Relaxed structures from a DFT study of Co on Ge's site at the perfect screw dislocation in Ge (Fd-3m)

They can include metastable forms and reference structures, such as a clean host or a free molecule. Learned potentials proposed many of the starting structures, and made any amorphous part.

The defect in the dipole's cell (CoGe575, charge +1, net moment 2 μB), relaxed in r2SCAN:
576
Lattice="21.2816 -19.7002 2.0054 20.7081 19.7002 -2.014 0 0 16.0607" pbc="T T T"
Ge 30.175 10.248 -0.997
Ge 27.842 9.472 -0.766
Ge 13.863 6.909 -0.666
Ge 13.865 9.37 -0.731
Ge 25.527 6.192 -0.561
Ge 16.184 10.207 -0.588
Ge 23.174 10.283 -0.568
Ge 25.485 13.588 -0.605
Ge 18.554 6.138 -0.494
Ge 20.869 6.98 -0.482
Ge 20.856 9.442 -0.525
Ge 16.177 12.668 -0.547
Ge 23.164 12.746 -0.513
Ge 18.492 13.507 -0.472
Ge 18.589 3.679 -0.347
Ge 18.46 15.966 -0.323
Ge 20.769 16.822 -0.308
Ge 14.19 -0.474 0.046
Ge 16.449 0.379 -0.036
Ge 40.795 0.398 0.018
Ge 20.713 19.278 -0.044
Ge 5.835 0.47 0.086
Ge 30.082 0.522 0.291
Ge 25.74 -3.671 0.377
Ge 14.117 -2.939 0.374
Ge 5.714 2.92 0.374
Ge 36.071 3.617 0.412
Ge 28.05 -2.829 0.509
Ge 33.759 2.745 0.538
Ge 8.046 3.672 0.627
Ge 11.836 -3.876 0.669
Ge 8.045 6.152 0.727
Ge 30.445 -6.998 0.85
Ge 11.827 -6.297 0.751
Ge 31.357 6.962 0.888
Ge 10.357 9.423 0.997
Ge 31.361 9.426 0.959
Ge 9.473 -6.989 1.088
Ge 10.359 6.955 1.083
Ge 32.757 -6.197 1.199
Ge 29.011 6.252 1.227
Ge 12.688 10.207 1.231
Ge 29.009 3.822 1.312
Ge 26.678 10.286 1.289
Ge 32.547 -3.748 1.426
Ge 7.061 -2.776 1.441
Ge 12.752 2.8 1.398
Ge 15.048 6.111 1.39
Ge 17.358 9.403 1.437
Ge 24.35 9.469 1.423
Ge 26.673 12.756 1.35
Ge 15 13.49 1.445
Ge 15.07 3.647 1.545
Ge 22.044 6.167 1.533
Ge 17.369 6.943 1.486
Ge 24.361 7.007 1.457
Ge 19.676 10.243 1.481
Ge 19.663 12.703 1.53
Ge 21.977 13.545 1.518
Ge 4.745 -3.643 1.567
Ge 26.719 2.911 1.587
Ge 34.952 -2.959 1.661
Ge 10.753 -0.567 1.675
Ge 19.765 2.857 1.696
Ge 22.073 3.705 1.674
Ge 21.941 16.003 1.669
Ge 34.937 -0.506 1.931
Ge 26.657 0.45 1.916
Ge 17.545 -0.452 2.032
Ge 24.397 -0.401 1.989
Ge 2.288 0.439 1.992
Ge 12.97 0.371 1.961
Ge 19.848 0.401 1.979
Ge 37.269 0.357 2.013
Ge 6.971 -0.341 2.116
Ge 20.034 -16.845 2.287
Ge 22.341 -15.988 2.302
Ge 22.257 -3.698 2.298
Ge 17.602 -2.911 2.276
Ge 24.572 -2.848 2.337
Ge 22.322 -13.527 2.438
Ge 19.961 -7 2.437
Ge 22.278 -6.157 2.443
Ge 15.292 -3.755 2.383
Ge 37.244 2.811 2.373
Ge 4.545 3.744 2.386
Ge 17.657 -12.769 2.483
Ge 24.637 -12.685 2.509
Ge 17.652 -10.305 2.533
Ge 24.64 -10.221 2.54
Ge 19.97 -9.462 2.486
Ge 15.304 -6.214 2.526
Ge 29.444 -3.613 2.513
Ge 15.337 -13.613 2.579
Ge 26.961 -6.915 2.596
Ge 10.624 -2.893 2.615
Ge 12.988 -9.501 2.742
Ge 26.958 -9.375 2.673
Ge 12.989 -7.048 2.745
Ge 32.558 3.631 2.674
Ge 29.291 -6.086 2.778
Ge 9.2 3.008 2.759
Ge 32.551 6.102 2.816
Ge 30.182 0.504 2.953
Ge 9.101 0.599 3.046
Ge 30.178 10.262 3.023
Ge 33.963 -7.035 3.222
Ge 8.298 -6.132 3.166
Ge 30.228 2.942 3.227
Ge 11.548 6.117 3.161
Ge 8.313 -3.656 3.285
Ge 11.551 3.645 3.309
Ge 27.853 7.008 3.29
Ge 13.859 9.407 3.285
Ge 27.848 9.472 3.274
Co 31.548 -2.835 3.353
Ge 13.869 6.938 3.355
Ge 16.185 10.219 3.427
Ge 23.17 10.275 3.445
Ge 25.48 13.576 3.397
Ge 18.546 6.131 3.518
Ge 25.529 6.195 3.461
Ge 20.863 6.974 3.529
Ge 20.852 9.436 3.486
Ge 16.172 12.679 3.463
Ge 23.161 12.737 3.498
Ge 18.488 13.516 3.545
Ge 36.248 -3.751 3.611
Ge 3.537 -2.838 3.634
Ge 16.264 2.82 3.61
Ge 25.553 3.735 3.59
Ge 38.565 -2.911 3.701
Ge 23.246 2.89 3.703
Ge 18.577 3.669 3.663
Ge 18.454 15.977 3.692
Ge 20.763 16.826 3.711
Ge 28.012 -0.351 3.853
Ge 38.528 -0.452 3.955
Ge 3.377 -0.393 3.99
Ge 21.018 -0.421 4.015
Ge 16.31 0.371 3.985
Ge 23.303 0.434 3.984
Ge 40.83 0.401 3.999
Ge 20.69 19.281 3.998
Ge 13.989 -0.488 4.095
Ge 33.91 0.351 4.064
Ge 5.635 0.46 4.066
Ge 23.522 -16.806 4.281
Ge 18.852 -16.036 4.328
Ge 18.776 -3.73 4.299
Ge 21.086 -2.878 4.272
Ge 18.796 -6.19 4.439
Ge 25.839 -3.645 4.38
Ge 14.114 -2.938 4.387
Ge 5.713 2.925 4.39
Ge 36.059 3.634 4.445
Ge 18.832 -13.572 4.47
Ge 25.813 -13.496 4.519
Ge 21.15 -12.724 4.455
Ge 21.147 -10.259 4.495
Ge 23.467 -9.416 4.532
Ge 16.48 -7.029 4.52
Ge 23.465 -6.951 4.474
Ge 28.21 -2.789 4.464
Ge 31.763 -0.736 4.453
Ge 14.169 -12.792 4.635
Ge 16.483 -9.491 4.557
Ge 25.791 -6.109 4.566
Ge 11.779 -3.689 4.645
Ge 33.737 2.79 4.602
Ge 28.134 -12.674 4.689
Ge 14.168 -10.334 4.7
Ge 28.14 -10.212 4.698
Ge 7.992 3.865 4.679
Ge 30.479 -6.939 4.848
Ge 11.782 -6.169 4.752
Ge 8.003 6.287 4.755
Ge 30.466 -9.411 4.944
Ge 31.363 6.945 4.891
Ge 10.363 9.448 5.004
Ge 31.359 9.413 4.967
Ge 9.466 -6.97 5.114
Ge 10.356 6.983 5.086
Ge 32.808 -6.152 5.17
Ge 32.815 -3.671 5.183
Ge 29.051 6.133 5.244
Ge 12.682 10.256 5.249
Ge 29.065 3.648 5.348
Ge 26.66 10.309 5.3
Ge 7.07 -2.816 5.421
Ge 12.762 2.76 5.444
Ge 15.048 6.094 5.4
Ge 17.358 9.401 5.448
Ge 24.343 9.47 5.438
Ge 26.655 12.767 5.369
Ge 22.036 6.17 5.547
Ge 17.368 6.937 5.502
Ge 24.351 7.007 5.471
Ge 19.678 10.241 5.494
Ge 19.667 12.704 5.54
Ge 15.007 13.498 5.466
Ge 21.984 13.548 5.531
Ge 4.75 -3.663 5.567
Ge 35.12 -2.92 5.642
Ge 26.729 2.908 5.599
Ge 15.078 3.624 5.563
Ge 9.068 0.553 5.688
Ge 19.757 2.859 5.706
Ge 22.065 3.709 5.683
Ge 21.952 16.01 5.68
Ge 26.863 0.457 5.884
Ge 17.54 -0.455 5.995
Ge 35.199 -0.458 5.954
Ge 6.854 -0.387 5.98
Ge 24.539 -0.392 5.992
Ge 19.825 0.401 5.963
Ge 37.45 0.391 6.027
Ge 12.851 0.325 6.125
Ge 2.283 0.435 6.06
Ge 20.046 -16.844 6.294
Ge 22.352 -15.994 6.311
Ge 22.29 -3.688 6.299
Ge 17.593 -2.911 6.279
Ge 24.621 -2.841 6.335
Ge 22.331 -13.532 6.45
Ge 15.286 -3.76 6.399
Ge 37.285 2.831 6.378
Ge 4.54 3.741 6.399
Ge 17.658 -12.76 6.503
Ge 24.645 -12.689 6.523
Ge 19.974 -9.454 6.503
Ge 19.969 -6.992 6.455
Ge 15.303 -6.219 6.531
Ge 22.289 -6.148 6.459
Ge 15.339 -13.601 6.608
Ge 17.655 -10.296 6.55
Ge 24.641 -10.228 6.555
Ge 26.967 -6.943 6.614
Ge 9.2 2.879 6.625
Ge 12.981 -9.499 6.725
Ge 26.966 -9.41 6.685
Ge 12.98 -7.038 6.708
Ge 29.321 -3.647 6.656
Ge 32.511 3.636 6.732
Ge 29.29 -6.119 6.798
Ge 10.623 -3.021 6.778
Ge 32.529 6.111 6.843
Ge 31.742 -0.601 7.049
Ge 30.175 10.248 7.031
Ge 10.722 -0.611 7.06
Ge 8.276 -6.128 7.191
Ge 31.673 -3.019 7.234
Ge 11.526 6.116 7.163
Ge 33.955 -6.968 7.251
Ge 8.271 -3.658 7.334
Ge 11.511 3.641 7.288
Ge 27.842 7.019 7.25
Ge 13.861 9.384 7.279
Ge 27.841 9.473 7.256
Ge 30.203 2.871 7.397
Ge 13.861 6.919 7.352
Ge 16.182 10.21 7.439
Ge 25.483 13.587 7.425
Ge 18.553 6.14 7.535
Ge 25.528 6.189 7.464
Ge 20.868 6.981 7.548
Ge 20.854 9.443 7.505
Ge 23.173 10.283 7.462
Ge 16.178 12.671 7.477
Ge 23.161 12.747 7.518
Ge 36.282 -3.748 7.635
Ge 3.558 -2.842 7.64
Ge 16.282 2.827 7.635
Ge 25.548 3.728 7.602
Ge 18.494 13.509 7.558
Ge 38.582 -2.904 7.735
Ge 23.238 2.888 7.705
Ge 18.588 3.679 7.682
Ge 18.473 15.968 7.71
Ge 20.777 16.822 7.727
Ge 33.877 0.333 7.921
Ge 23.295 0.428 7.945
Ge 38.533 -0.451 8.023
Ge 3.516 -0.393 8.012
Ge 20.992 -0.421 7.999
Ge 27.87 -0.387 8.029
Ge 16.448 0.379 7.991
Ge 40.813 0.407 8.044
Ge 20.716 19.278 7.987
Ge 14.19 -0.474 8.074
Ge 5.834 0.47 8.116
Ge 23.515 -16.805 8.307
Ge 18.878 -16.015 8.338
Ge 18.775 -3.724 8.302
Ge 21.088 -2.877 8.27
Ge 25.773 -3.66 8.422
Ge 14.116 -2.939 8.402
Ge 30.077 0.558 8.373
Ge 5.713 2.919 8.403
Ge 36.079 3.631 8.446
Ge 18.847 -13.558 8.482
Ge 25.812 -13.5 8.543
Ge 21.16 -12.717 8.465
Ge 21.151 -10.258 8.508
Ge 23.467 -9.418 8.546
Ge 16.471 -7.028 8.535
Ge 23.463 -6.957 8.491
Ge 18.788 -6.186 8.451
Ge 16.477 -9.489 8.573
Ge 25.783 -6.122 8.579
Ge 28.092 -2.817 8.56
Ge 33.769 2.764 8.579
Ge 14.152 -12.777 8.655
Ge 14.15 -10.307 8.713
Ge 28.13 -10.208 8.745
Ge 11.835 -3.876 8.697
Ge 8.046 3.671 8.655
Ge 28.124 -12.662 8.756
Ge 11.826 -6.296 8.78
Ge 8.045 6.15 8.756
Ge 30.467 -6.964 8.88
Ge 31.355 6.97 8.918
Ge 30.465 -9.432 8.968
Ge 10.358 9.419 9.026
Ge 31.361 9.432 8.988
Ge 9.472 -6.989 9.117
Ge 10.359 6.952 9.111
Ge 32.782 -6.167 9.248
Ge 28.993 3.86 9.337
Ge 29 6.279 9.252
Ge 12.695 10.188 9.255
Ge 26.678 10.285 9.316
Ge 32.785 -3.695 9.373
Ge 12.75 2.8 9.425
Ge 15.045 6.114 9.412
Ge 26.673 12.755 9.379
Ge 7.056 -2.777 9.473
Ge 17.367 6.943 9.516
Ge 24.361 7.006 9.483
Ge 17.355 9.405 9.467
Ge 24.35 9.468 9.451
Ge 19.673 10.243 9.512
Ge 15.007 13.48 9.478
Ge 4.739 -3.644 9.599
Ge 35.109 -2.936 9.647
Ge 26.714 2.919 9.617
Ge 15.068 3.648 9.57
Ge 22.044 6.166 9.561
Ge 19.658 12.704 9.562
Ge 21.973 13.544 9.552
Ge 10.752 -0.568 9.704
Ge 19.765 2.856 9.724
Ge 22.073 3.703 9.7
Ge 21.933 16.002 9.71
Ge 34.999 -0.486 9.945
Ge 26.638 0.454 9.938
Ge 24.381 -0.397 10.018
Ge 2.289 0.437 10.024
Ge 12.97 0.371 9.989
Ge 19.848 0.4 10.004
Ge 37.311 0.375 10.038
Ge 17.544 -0.451 10.059
Ge 6.968 -0.343 10.147
Ge 20.043 -16.838 10.315
Ge 22.347 -15.984 10.331
Ge 22.245 -3.698 10.32
Ge 17.605 -2.911 10.299
Ge 15.294 -3.754 10.408
Ge 24.549 -2.845 10.357
Ge 37.261 2.824 10.401
Ge 4.543 3.738 10.417
Ge 22.325 -13.524 10.467
Ge 17.661 -12.762 10.514
Ge 24.638 -12.685 10.539
Ge 19.971 -9.46 10.515
Ge 19.961 -6.999 10.467
Ge 22.276 -6.157 10.471
Ge 15.342 -13.603 10.611
Ge 17.653 -10.3 10.564
Ge 24.638 -10.223 10.571
Ge 26.96 -6.92 10.636
Ge 15.304 -6.213 10.554
Ge 10.624 -2.894 10.645
Ge 26.954 -9.379 10.707
Ge 29.316 -3.65 10.698
Ge 32.553 3.642 10.709
Ge 12.988 -9.498 10.772
Ge 12.99 -7.046 10.774
Ge 29.297 -6.124 10.826
Ge 9.198 3.005 10.789
Ge 32.548 6.111 10.846
Ge 30.093 0.603 10.994
Ge 9.099 0.596 11.077
Ge 30.178 10.264 11.053
Ge 33.98 -7.063 11.25
Ge 8.298 -6.132 11.196
Ge 11.546 6.111 11.19
Ge 8.312 -3.657 11.315
Ge 30.2 3.012 11.262
Ge 11.55 3.64 11.338
Ge 27.848 7.019 11.323
Ge 13.86 9.392 11.317
Ge 27.846 9.479 11.307
Ge 31.619 -2.89 11.387
Ge 13.87 6.927 11.385
Ge 25.481 13.572 11.428
Ge 18.545 6.13 11.547
Ge 25.526 6.199 11.491
Ge 20.852 9.434 11.516
Ge 16.182 10.213 11.462
Ge 23.171 10.273 11.474
Ge 16.169 12.674 11.502
Ge 23.161 12.735 11.529
Ge 36.277 -3.762 11.648
Ge 16.262 2.822 11.638
Ge 25.546 3.74 11.62
Ge 20.863 6.972 11.558
Ge 18.483 13.514 11.581
Ge 38.581 -2.914 11.741
Ge 3.532 -2.841 11.671
Ge 23.241 2.893 11.733
Ge 18.577 3.668 11.692
Ge 18.433 15.973 11.746
Ge 20.748 16.822 11.757
Ge 27.962 -0.341 11.896
Ge 38.537 -0.455 11.99
Ge 3.373 -0.396 12.024
Ge 21.008 -0.42 12.045
Ge 16.311 0.372 12.014
Ge 23.291 0.437 12.015
Ge 40.835 0.4 12.033
Ge 20.684 19.277 12.036
Ge 13.99 -0.488 12.124
Ge 33.967 0.369 12.069
Ge 5.632 0.455 12.099
Ge 23.521 -16.809 12.312
Ge 18.768 -3.73 12.326
Ge 21.074 -2.877 12.297
Ge 31.751 -0.574 12.349
Ge 18.864 -16.027 12.358
Ge 25.741 -3.643 12.428
Ge 14.117 -2.938 12.415
Ge 5.709 2.919 12.422
Ge 18.837 -13.566 12.5
Ge 25.808 -13.504 12.549
Ge 21.152 -12.721 12.485
Ge 21.145 -10.259 12.525
Ge 16.479 -7.028 12.549
Ge 23.456 -6.955 12.505
Ge 18.793 -6.189 12.468
Ge 28.052 -2.781 12.537
Ge 36.07 3.643 12.472
Ge 16.483 -9.489 12.588
Ge 23.463 -9.418 12.562
Ge 25.774 -6.111 12.597
Ge 33.752 2.797 12.621
Ge 14.169 -12.787 12.666
Ge 28.128 -12.689 12.719
Ge 14.167 -10.331 12.73
Ge 28.128 -10.232 12.73
Ge 11.781 -3.688 12.674
Ge 7.988 3.856 12.711
Ge 11.783 -6.168 12.782
Ge 7.998 6.275 12.787
Ge 30.46 -6.989 12.903
Ge 31.361 6.949 12.923
Ge 30.456 -9.45 12.982
Ge 10.359 9.421 13.042
Ge 31.358 9.416 12.998
Ge 9.467 -6.968 13.144
Ge 10.352 6.962 13.12
Ge 32.815 -6.305 13.236
Ge 32.817 -3.888 13.329
Ge 29.045 6.15 13.282
Ge 12.685 10.202 13.3
Ge 26.661 10.308 13.336
Ge 29.05 3.672 13.391
Ge 15.047 6.092 13.434
Ge 26.657 12.766 13.401
Ge 7.071 -2.819 13.452
Ge 12.762 2.759 13.475
Ge 17.368 6.933 13.533
Ge 24.351 7.008 13.504
Ge 17.359 9.397 13.482
Ge 24.344 9.47 13.469
Ge 19.678 10.239 13.525
Ge 14.992 13.483 13.508
Ge 4.752 -3.665 13.6
Ge 26.717 2.92 13.634
Ge 15.079 3.622 13.595
Ge 22.035 6.17 13.578
Ge 19.668 12.701 13.573
Ge 21.985 13.546 13.562
Ge 35.089 -2.948 13.652
Ge 9.068 0.549 13.72
Ge 19.756 2.859 13.737
Ge 22.063 3.71 13.716
Ge 21.953 16.008 13.713
Ge 26.835 0.472 13.927
Ge 17.538 -0.454 14.027
Ge 35.177 -0.484 13.985
Ge 6.853 -0.39 14.012
Ge 24.516 -0.388 14.027
Ge 19.823 0.402 13.996
Ge 2.278 0.431 14.094
Ge 37.435 0.37 14.056
Ge 12.852 0.324 14.155
Ge 20.047 -16.845 14.326
Ge 22.352 -15.997 14.342
Ge 22.248 -3.689 14.339
Ge 17.593 -2.91 14.311
Ge 15.286 -3.759 14.43
Ge 24.556 -2.838 14.38
Ge 37.277 2.816 14.406
Ge 4.536 3.735 14.431
Ge 22.328 -13.536 14.481
Ge 17.661 -12.757 14.533
Ge 19.972 -9.455 14.534
Ge 19.963 -6.994 14.486
Ge 22.279 -6.15 14.489
Ge 15.343 -13.596 14.637
Ge 24.642 -12.695 14.554
Ge 17.655 -10.295 14.581
Ge 24.634 -10.236 14.584
Ge 26.95 -6.956 14.641
Ge 15.303 -6.218 14.562
Ge 26.957 -9.421 14.714
Ge 12.98 -7.036 14.739
Ge 29.255 -3.659 14.656
Ge 9.199 2.875 14.658
Ge 12.982 -9.497 14.757
Ge 29.269 -6.134 14.834
Ge 10.627 -3.023 14.808
Ge 32.513 3.631 14.753
Ge 32.528 6.107 14.87
Ge 31.723 -0.654 14.984
Ge 10.723 -0.613 15.091
Ge 8.278 -6.129 15.222
Ge 11.527 6.11 15.198
Ge 33.962 -7.045 15.307
Ge 31.603 -3.068 15.258
Ge 11.511 3.636 15.322
Ge 27.844 7.017 15.295
Ge 8.274 -3.658 15.364
Ge 30.207 2.855 15.413
Ge 25.544 3.733 15.641
Ge 36.19 -3.763 15.694
Ge 3.559 -2.843 15.671
Ge 16.282 2.827 15.668
Ge 23.236 2.89 15.741
Ge 38.519 -2.916 15.788
Ge 33.839 0.303 15.938
Ge 3.516 -0.394 16.043
Ge 20.989 -0.42 16.036
Ge 23.292 0.432 15.986
Ge 38.507 -0.461 16.063
Ge 27.858 -0.395 16.051
Ge 23.511 -16.81 16.339
Ge 18.766 -3.724 16.342
Ge 21.076 -2.876 16.315
Ge 18.871 -16.025 16.368
Ge 18.842 -13.566 16.512
Ge 21.155 -12.723 16.496
Ge 21.146 -10.263 16.539
Ge 23.452 -6.964 16.519
Ge 18.786 -6.186 16.484
Ge 25.806 -13.507 16.574
Ge 16.477 -9.491 16.604
Ge 23.463 -9.423 16.576
Ge 16.47 -7.029 16.567
Ge 25.77 -6.129 16.605
Ge 14.152 -12.779 16.685
Ge 14.149 -10.309 16.744
Ge 28.118 -12.674 16.786
Ge 28.119 -10.224 16.774
Ge 30.451 -9.457 16.997
